TiAu$_2$ (I4/mmm), (100) surface, thickness t = 5.1 Å by PBEsol → average nearest-neighbour interatomic distance 2.688 Å, vertical distance between the film's topmost and bottommost nuclei 3.365 Å, shortest interatomic contact 2.663 Å